Calculated properties

Sc<sub>2</sub>Se<sub>3</sub> (C2/m) by MACE-MPA-0+D3(BJ) (machine-learned potential) → formation energy per atom -1.71 eV per atom
YLuV<sub>2</sub>Se<sub>8</sub> (I-4) by SevenNet-l3i5 (machine-learned potential) → formation energy per atom -0.92 eV per atom